{"formula": "Ir3Ni(110)", "sg": "#47", "case": "6.5 Å thick film", "xc": "GGA-PBEsol", "surface energy per unit area [J/m²]": 2.6}
{"formula": "Pd6Au5Al(001)", "sg": "#71", "case": "6.2 Å thick film", "xc": "HSE", "calculated band gap [eV]": 0.0}